Calculated properties

Calculations on the band of the antisymmetric C-H stretch of CH3 bonded to N (the 3rd highest in wavenumber of 3 such; 3 modes per cell) at the reacting site after the step N-H* + Hf(NMe2)4 → N-Hf(NMe2)3* + HNMe2 on amorphous Si3N4 with 4.3 NH2/nm² and 4.3 NH/nm² (slab model with a cell area of 1.2 nm²) with r2SCAN+rVV10 (remark: such values missed their lab check in r2SCAN+rVV10; one small patch, and a learned potential made the glass; the product may have lower forms) yield a harmonic wavenumber (intensity-weighted mean) of 2942 cm-1, an anharmonic wavenumber (Morse estimate) of 2813 cm-1 and a harmonic wavenumber with D in place of H of 2177 cm-1.
Calculations on the band of the O-H stretch of OH bonded to Ru and Si (one mode per cell) at the reacting site before the step O-Ru(C5H5)* + HCOOH → O-Ru(O2CH)* + CpH (earlier: RuCp2 binds at O-H and loses Cp as CpH) on α-cristobalite SiO2(101) with a single-silanol density of 4.9 nm⁻² (slab model with a cell area of 1.6 nm²) with r2SCAN+rVV10 (remark: such values missed their lab check in r2SCAN+rVV10) yield a harmonic wavenumber of 3787 cm-1, an anharmonic wavenumber (Morse estimate) of 3602 cm-1 and a harmonic wavenumber with D in place of H of 2756 cm-1.
With PBEsol at r2SCAN's lattice, we obtain for Si on Hf's site next to Si on Hf's site in HfO2 [Pca21] (charge -2, C1 symmetry, local vibrational mode: the 3rd highest of 7) (remark: its lab check passed, but had no case like this) a harmonic wavenumber of 858 cm-1.
Calculations on the band of the umbrella of CH3 bonded to Pt (the higher in wavenumber of 2 such; one mode per cell) at the reacting site after the step Pt(MeCp)Me3 → C9H15Pt* + H* (Pt(MeCp)Me3 dissociates at a C-H bond of the ring's methyl) on bare Ru(0001) (1.0 nm² cell) with DFT (PBEsol) (remark: such values missed their lab check in r2SCAN+rVV10; the product may have lower forms) yield a harmonic wavenumber of 1226 cm-1.
With DFT (r2SCAN), we obtain for a gallium-on-zinc substitution neighboring a nitrogen-on-oxygen substitution (GaZn–NO) in wurtzite ZnO (charge 0, Cs symmetry, local vibrational mode: the 4th highest of 4, mostly of atoms other than the defect's N, in a phonon gap) (remark: its lab check passed, but had no case like this) a harmonic wavenumber of 285 cm-1.
Calculations on a nitrogen-on-oxygen substitution neighboring interstitial hydrogen (N_O–H_i) in rutile GeO2 (charge 0, Cs symmetry, local vibrational mode: the 3rd highest of 3, a bend or wag of H across its bond to N) with HSE06 at r2SCAN's lattice yield a harmonic wavenumber of 1070 cm-1.
With r2SCAN+rVV10, we obtain for the band of the bend of OH bonded to Ga and W (the lower in wavenumber of 2 such; one mode per cell) at the reacting site before the step O-WF5* + H2O → O-WF4(OH)* + HF (earlier: WF6 binds at O-H and loses F as HF) on a-InGaZnO4 with 6.9 surface OH sites per nm² (slab model with a cell area of 1.2 nm²) (remark: such values missed their lab check in r2SCAN+rVV10; one small patch, and a learned potential made the glass) a harmonic wavenumber of 700 cm-1.
Calculations on the band of the umbrella of CH3 bonded to O (one mode per cell) at the reacting site before the step OMe* → H2C=O* + H* (earlier: OMe is adsorbed alone) on clean Mo(110) surface (slab model with a cell area of 1.1 nm²) with rev-vdW-DF2 (remark: such values missed their lab check in r2SCAN+rVV10) yield a harmonic wavenumber of 1400 cm-1.
Calculations on the band of the antisymmetric deformation of CH3 bonded to Si (mixed with the antisymmetric deformation of CH3 bonded to N; umbrella of CH3 bonded to N; 7 modes per cell) at the reacting site after the step SiMe3(NMe2) → SiMe3* + NMe2* on clean Cu(111) surface (slab model with a cell area of 0.9 nm²) with DFT (PBEsol) (remark: such values missed their lab check in r2SCAN+rVV10; the product may have lower forms) yield a harmonic wavenumber (intensity-weighted mean) of 1362 cm-1.
Calculations on the band of the twist of BH2 bonded to two Ge (mixed with the wag of H bonded to B and Ge; one mode per cell) at the reacting site after the step B2H6(g) → BH3* + BH3(g) (at two bonded surface atoms (bare Ge and bare Ge)) on otherwise H-terminated Si(110) (slab model with a cell area of 1.3 nm²) with DFT (PBEsol) (remark: the product may have lower forms) yield a harmonic wavenumber of 908 cm-1.
Calculations on an oxygen-on-phosphorus substitution neighboring an oxygen-on-phosphorus substitution (OP–OP) in zincblende GaP [F-43m, cubic] (charge +2, C2v symmetry, local vibrational mode: the 2nd highest of 6 found about its light atoms, shared by the defect's O and O) with DFT (r2SCAN) yield a harmonic wavenumber of 427 cm-1, a harmonic wavenumber (64-site cell, one k-point) of 427 cm-1 and a harmonic wavenumber (¹⁸O in place of ¹⁶O at both of the defect's O) of 410 cm-1.
Calculations on the band of the free S-H stretch of weakly hydrogen-bonded SH2 bonded to Zn (one mode per cell) at the reacting site after the step S-H* + HfCl4 → S-HfCl3* + HCl on zinc-blende ZnS(110) slab bearing two intact H2S, one SH and one H for every three surface Zn atoms (slab model with a cell area of 1.2 nm²) with r2SCAN+rVV10 (remark: the product may have lower forms) yield a harmonic wavenumber of 2653 cm-1 and a harmonic wavenumber with D in place of H of 1905 cm-1.
Calculations on the band of the wag of CH2 bonded to C and Ir (mixed with the rock of CH3 bonded to C; one mode per cell) at the reacting site before the step Et* + H* → C2H6 (earlier: C2H6 dissociates at a bond to H) on bare Ir(111) (1.0 nm² cell) with DFT (PBEsol) (remark: such values missed their lab check in r2SCAN+rVV10) yield a harmonic wavenumber of 1098 cm-1.
With DFT (r2SCAN), we obtain for a carbon-on-aluminum substitution neighboring a lanthanum-on-aluminum substitution (CAl–LaAl) in alpha-Al2O3 [R-3c, rhombohedral] (charge -2, C1 symmetry, local vibrational mode: the 2nd highest of 2, mainly a stretch of O-C) (remark: its lab check passed, but had no case like this) a harmonic wavenumber of 947 cm-1, a harmonic wavenumber (¹³C in place of ¹²C at the defect's C) of 933 cm-1 and a harmonic wavenumber (¹⁸O in place of ¹⁶O at an O 1.45 Å from the defect's C) of 934 cm-1.
Calculations on a carbon antisite on the silicon site neighboring interstitial hydrogen (C_Si–H_i) in zincblende SiC (3C polytype, charge 0, C3v symmetry, local vibrational mode: the 2nd highest of 5, a bend or wag of H across its bond to C, 2-fold degenerate) with RPBE at r2SCAN's lattice (remark: may lie within the host's longitudinal optical band) yield a harmonic wavenumber of 979 cm-1.
With r2SCAN+rVV10, we obtain for the band of the Ge-S stretch of S bonded to Ge and Hf (mixed with the Hf-S stretch of S bonded to Ge and Hf; one mode per cell) at the reacting site after the step S-H* + Hf(NMe2)4 → S-Hf(NMe2)3* + HNMe2 on 2×1-reconstructed (100) face of germanium with each row consisting of identically oriented SH–Ge–Ge–H dimers (slab model with a cell area of 1.3 nm²) (remark: the product may have lower forms) a harmonic wavenumber of 407 cm-1 and a harmonic wavenumber with D in place of H of 406 cm-1.
With PBEsol at r2SCAN's lattice, we obtain for an aluminum-on-yttrium substitution neighboring a nitrogen-on-oxygen substitution (AlY–NO) in cubic Y2O3 (charge +2, C1 symmetry, local vibrational mode: the 2nd highest of 5, shared by the defect's Al and N) (remark: its lab check passed, but had no case like this) a harmonic wavenumber of 700 cm-1.
With r2SCAN+rVV10, we obtain for the band of the umbrella of CH3 bonded to Si (3 modes per cell) at the reacting site after the step SiMe3(NMe2) → SiMe3* + NMe2* on (-111)-oriented monoclinic ZrO2 with a bare surface (slab model with a cell area of 1.3 nm²) (remark: such values missed their lab check in r2SCAN+rVV10; the product may have lower forms) a harmonic wavenumber (intensity-weighted mean) of 1259 cm-1 and a harmonic wavenumber with D in place of H of 1003 cm-1.
With r2SCAN+rVV10, we obtain for the band of the skeletal bend at CH bonded to two C and Rh (the 2nd highest in wavenumber of 3 such; 2 modes per cell) at the reacting site before the step C5H5* + H* → CpH (earlier: CpH dissociates at a bond to H) on bare Rh(111) (1.0 nm² cell) (remark: such values missed their lab check in r2SCAN+rVV10) a harmonic wavenumber (intensity-weighted mean) of 604 cm-1 and a harmonic wavenumber with D in place of H of 516 cm-1.
With PBEsol at r2SCAN's lattice, we obtain for an arsenic antisite on the gallium site neighboring a nitrogen-on-arsenic substitution (AsGa–NAs) in zincblende GaAs (charge 0, C3v symmetry, local vibrational mode: the highest of 2, 2-fold degenerate) a harmonic wavenumber (64-site cell, one k-point) of 600 cm-1.
Calculations on the band of the bend of NH bonded to three Ga (2 modes per cell) at the reacting site after the step N-H* + SiMe3(NMe2) → N-SiMe3* + HNMe2 on GaN(10-10) with NH2 and H coadsorbed one per site on all first-layer Ga and N atoms respectively (slab model with a cell area of 1.0 nm²) with r2SCAN+rVV10 (remark: the product may have lower forms) yield a harmonic wavenumber (intensity-weighted mean) of 960 cm-1 and a harmonic wavenumber with D in place of H of 733 cm-1.
With RPBE at r2SCAN's lattice, we obtain for interstitial hydrogen (H_i) in tetragonal SrTiO3 (charge +1, C1 but nearly C2v symmetry, local vibrational mode: the 2nd highest of 2, a bend or wag of H across its bond to O) (remark: the perfect host has unstable modes in r2SCAN) a harmonic wavenumber of 946 cm-1.